| formula | space group | system | method | remark | ΔE_sub [eV] |
|---|---|---|---|---|---|
| PtAu4 | R-3m, No. 166 | Zn-for-Pt substitution (Zn_Pt), substituted fraction x = 1/7 | rev-vdW-DF2 | doubtful: it includes the strain energy of another functional's geometry | -0.8 |
| Pb3ZrTi2O9 | P4mm, No. 99 | N-for-O substitution (N_O) (site 6 of 6), substituted fraction x = 1/18 | DFT-LDA | doubtful: it includes the strain energy of another functional's geometry | 4.9 |
| CdMnTe2 | Cmmm | I substituting for Te (next to 4 Cd and 2 Mn), 1 in 16 | GGA-PBE | - | -0.5 |
| Nb2CSn MAX phase | P63/mmc, No. 194 | P-for-C substitution (P_C), substituted fraction x = 1/8 | GGA-PBEsol | - | 0.7 |